Computed values

bare TiN(100), trimethylgallium adsorbed, 1.16 nm² cell; rev-vdW-DF2//r2SCAN+rVV10 (remark: not checked against measurements); non-dissociative adsorption energy (negative if bound): -1.22 eV
the gas-phase dissociation Se(NH2)(NEtMe) → Se(NEtMe) + NH2; r2SCAN-D4//ωB97X-D3(BJ) (remark: not checked against measurements); D_0: 1.99 eV
interstitial hydrogen just below the Al/Rh-terminated (110) surface of RhAl, most favorable subsurface site in the 2.15–4.3 Å depth range for the most weakly adsorbed atom at a coverage of 10.6 H atoms per nm² (8 per supercell), the rest left on the surface; rev-vdW-DF2 (remark: this method missed its lab check on pure metals); energy referenced to hydrogen adsorbed on the surface: 1.36 eV
gaseous InOI, name: iodooxoindium; binary-encounter-Bethe (BEB) theory on Hartree-Fock orbitals with an ωB97M-V threshold (remark: not checked against measurements); electron-impact TICS at 10 eV: 0.234 Å²; electron-impact TICS at 12 eV: 0.925 Å²; electron-impact TICS at 15 eV: 2.62 Å²; electron-impact TICS at 20 eV: 5.04 Å²; electron-impact TICS at 30 eV: 7.83 Å²; electron-impact TICS at 50 eV: 10.2 Å²
InGaZnO4 [P2/m], Sn–Li complex (Sn_Ga–Li_Zn), ordered cations, ground-state configuration in each charge state; DD-r2SCAN (remark: not checked against measurements); Ω_rel at q = 0: 5.1 Å³; dE_f/dε for biaxial strain in the (001) plane, tension positive, q = 0: -52 meV/%; dE_f/dε (uniaxial stress ∥ [100], tensile ε > 0, q = 0): -17 meV/%
gaseous NbCl5(PH3)⁻, doublet, anion of: pentachloro(phosphine)niobium; ωB97X-D3(BJ); highest Hirshfeld spin population among the chlorine atoms: 0.07; phosphine ligand Hirshfeld spin population: 0.03
hydrogen-passivated silicon (111) surface outside the reaction site, reaction AsH3(g) → AsH2* + H* (dissociative adsorption) at two neighbouring top atoms (bare Si and bare Si), A = 1.15 nm² per surface cell; RPBE//r2SCAN+rVV10 (remark: not checked against measurements); adsorption energy before reaction (negative if bound): -0.34 eV; energy of reaction, from isolated reactants to product: -2.26 eV
the reaction Ni(iPr-dad)2(g) + 2/3 Si3H8(g) → NiSi2(s) + iPr-dad(g) + CH3CHCH2(g) + CH2CCH2(g) + 2 HCN(g) + 14/3 H2(g), iPr-dad: 1,4-diisopropyl-1,4-diazabutadiene; r2SCAN+rVV10//rev-vdW-DF2 (remark: this method missed its lab check, putting depositions too far uphill); ΔE_elec of reaction: 5.50 eV; Gibbs free energy of reaction at 200 °C and 1 bar partial pressure of each gas: -1.02 eV; Gibbs free energy of reaction at 300 °C and 1 bar partial pressure of each gas: -2.18 eV; Gibbs free energy of reaction at 400 °C and 1 bar partial pressure of each gas: -3.35 eV